hydroxylated monoclinic HfO$_{2}$($\bar{1}$11) surface with terminal and bridging OH densities of 2.3 and 2.3 nm⁻², respectively, reaction O-H* + Sb(NMe2)3 → O-Sb(NMe2)2* + HNMe2 (first ligand exchange), 1.31 nm² supercell
functional: r²SCAN+rVV10
Bader charge on the reacting O atom in the transition state: -1.32 e
Bader charge on the reacting H atom in the transition state: 0.57 e
Bader charge on the reacting Sb atom in the transition state: 1.65 e
Bader charge on the reacting N atom in the transition state: -1.20 e